Simulation summary

bare monoclinic-phase HfO2 (001) substrate, surface Hf atom (bonded to 6 O, and to O of the adsorbate; 1.1 Å below the adsorbate-free surface's top heavy atom) beside intact adsorbed EtOH, coverage 0.95 per nm² / r²SCAN on r²SCAN+rVV10 geometries (remark: the surface is metastable, as it has a lower form; at best metastable, as a reacted form is lower) / Q_Bader of Hf (ground state): 2.61 e / q_Bader(Hf) with the core hole (hole charge included): 2.74 e